First-principles data

optB88-vdW//r2SCAN+rVV10 predicts that the reaction O-H* + HfCl4 → O-HfCl3* + HCl at a full inhibitor layer of butanethiol (bound by BuSH + OH* → C4H9S* + H2O; 3.8 per nm²) on hydroxylated monoclinic HfO2(-111) surface with 2.3 terminal and 2.3 bridging OH groups per nm² (cell footprint 1.31 nm²) (remark: not checked against measurements; other bonds change too) has an E(separated products) − E(separated reactants) of -0.18 eV.
rev-vdW-DF2//r2SCAN+rVV10 predicts that the reaction 2 C8H17S* → C16H34S* + S* at a full inhibitor layer of 1-octanethiol (bound by OctSH → C8H17S* + ½ H2; 5.6 per nm²) on TiN (100), bare (cell footprint 1.78 nm²) (remark: r2SCAN+rVV10 missed its lab check on layers' densities and losses; other bonds change too; the products may lie far above their lowest places) has a ΔE_rxn to the adsorbed products of 0.84 eV.
rev-vdW-DF2//r2SCAN+rVV10 gives the reaction MoO2(acac)2 → MoO(acac)2* + O* (MoO2(acac)2 = bis(acetylacetonato)dioxomolybdenum) on Ru(0001) (clean surface) (cell footprint 1.57 nm²) (remark: not checked against measurements; other bonds change too) a reaction energy before product desorption, relative to the separated reactants of -3.26 eV.